DFT results

the KHgF3(110) [Pm-3m]/ZnSe(110) [F-43m] interface was studied in r2SCAN+rVV10, where its interface separation energy equals 0.94 J/m^2, its d_min (film–substrate) equals 1.91 Å and its interfacial dipole shift equals -0.94 eV.

an Al0.9375Ga0.0625As/Si0.125Ge0.875 heterostructure, pseudomorphic on GaAs(110) was studied in HSE06+SOC, where its valence band offset (Al0.9375Ga0.0625As relative to Si0.125Ge0.875) equals -1.131 eV, its calculated Eg(Al0.9375Ga0.0625As) equals 1.964 eV and its calculated Eg(Si0.125Ge0.875) equals 0.764 eV.

Pnma NiSi(111) on C2/m As2Te3(001) was studied in r2SCAN+rVV10 (remark: this method failed a lab check: work of separation), where its interface separation energy equals 1.64 J/m^2.

Within r2SCAN with hybrid band edges, the amorphous Ta0.9Sc0.1O2.4/monolayer WS2 insulator-semiconductor interface (remark: a learned potential made the glass; this method failed its lab check) is found to have a conduction band offset (Ta0.9Sc0.1O2.4 relative to WS2) of 0.782 eV and a valence band offset (barrier for holes) of 2.702 eV.

a crystalline Ti3V electrode on amorphous HfO2, with 2 O/nm² at the interface was studied in r²SCAN (remark: a learned potential made the glass), where its vacuum work function of the electrode cleaved from the insulator equals 4.185 eV and its unrelaxed W_sep equals 4.555 J/m^2.

P4/nmm BaHfN2(001) on Pnnm RuP2(101) was studied in r2SCAN+rVV10 with HSE06 band edges, where its valence band offset (BaHfN2 relative to RuP2) equals 0.17 eV and its conduction band offset (BaHfN2 relative to RuP2) equals 1.26 eV.

the Si(001)–PtSi interface, with S segregation was studied in r²SCAN, where its interface energy E_int equals 0.64 J/m^2.

Within r2SCAN+rVV10, the Fe3Si(111) [Fm-3m]/InSe(0001) [R3m] interface (remark: this method failed a lab check: work of separation) is found to have an interface separation energy of 1.75 J/m^2.

Within r2SCAN+rVV10, the Sm(0001) [P6_3/mmc]/Hf3Si2(110) [P4/mbm] interface is found to have an interface separation energy of 3.52 J/m^2, a d_min (film–substrate) of 2.98 Å and a ΔΦ (Sm relative to Hf3Si2) of -1.12 eV.

AuTeI in bilayer form was studied in r2SCAN+rVV10 (remark: this method failed a lab check: normal stiffness), where its layer-breathing force constant per unit area (Kz) equals 34.1 GPa/nm.

the Si(111)–Zr2Rh interface was studied in r2SCAN with HSE06 band edges (remark: this method failed its lab check), where its Schottky barrier height for electrons equals 0.32 eV and its Schottky barrier height for holes equals 0.80 eV.

Within r2SCAN+rVV10, the Ti3InN(110) [Pm-3m]/CuGaSe2(101) [I-42d] interface (remark: this method failed a lab check: work of separation) is found to have an interface separation energy of 2.68 J/m^2.